Computed values

DFT (r2SCAN) gives Sr₂Zr₇O₁₆ [R3̄] a density ρ of 5.57 g cm⁻³, an E_hull (compound itself excluded from the hull) of -5 meV atom⁻¹ and an atomization energy per atom of 7.24 eV per atom. DFT (r2SCAN) gives RaTe [Fm3̄m] a density ρ of 6.13 g cm⁻³, an E_hull (compound itself excluded from the hull) of -299 meV atom⁻¹ and an atomization energy per atom of 3.87 eV per atom.